Computed values

Si₃N₄/Al₀.₂₅Ga₀.₇₅N stack with interfaces on the polar Al₀.₂₅Ga₀.₇₅N faces, N atom (bonded to 2 H at 1.01 to 1.04 Å and 2 Si at 1.77 to 1.93 Å; 4.1 Å from the defect's centre; 1.4 Å into the amorphous Si3N4 from the interface at the N face (000-1) of Al0.25Ga0.75N) at an N vacancy (charge +3; 3.7 Å into the amorphous Si3N4 from the interface at the N face (000-1) of Al0.25Ga0.75N) in a stack
functional: r2SCAN ΔSCF on HSE06 geometries
remark: atoms' shifts narrowly missed their lab check; one small model of the interface; includes a wider rearrangement of the stack; atoms move off their sites; a bond of the stack has broken
ΔEB(N 1s) relative to the same atom in the defect-free system: 2.93 eV

alpha-Al₂O₃, Te-on-O substitution (Te_O), spin state with total moment 1 μB for defect charge -1 and 0 μB for defect charge -2
functional: DD-r2SCAN
remark: one charge is never the lowest (negative U); such barriers missed their lab check, and real ones can be far lower
ΔEb for electron capture, q = -1 (classical, from potential energy curves along the configuration coordinate): 0.07 eV
non-radiative electron-capture barrier by Marcus theory, starting from charge state -1: 0.07 eV

Ti(N(CH3)2)2Cl2 adsorbed on Si-terminated C54-TiSi2(111) precovered with 3.7 N(CH3)2 per nm², periodic surface cell of 1.36 square nanometres
functional: rev-vdW-DF2
max. Ti-N bond length (adsorbate): 1.88 Å
max. C-N bond length (adsorbate): 1.46 Å
max. Ti-Cl bond length (adsorbate): 2.27 Å

Si2N2O [Cmc21], C on N's site next to C on N's site, charge 0, spin 1, about C1 symmetry, nucleus: C with 3 Si at 1.81 to 1.82 Å, part of the defect and with the most spin
functional: hybrid DFT (HSE06)
A_iso(¹³C): 40.7 MHz
b(¹³C) (where A∥ = a + 2b): 33.0 MHz
site spin magnetisation (Voronoi-cell integration): 0.835 electrons
atomic s spin population ρs (PAW sphere): 0.025 electrons
integrated p spin density inside the atomic PAW sphere: 0.392 electrons